Simulation summary

L21 AlFeCo2, substitutional indium impurity at the iron site, 1 of 8 replaced by PBEsol -> substitution energy 1.1 eV
cubic SrBa (space group Fd-3m, no. 227), (1 1 0) surface plane, 10.1 Å thick film by r2SCAN -> mean distance to the nearest neighbour 4.156 Å, distance between the film's outermost nuclei 6.950 Å, shortest distance between two atoms 4.110 Å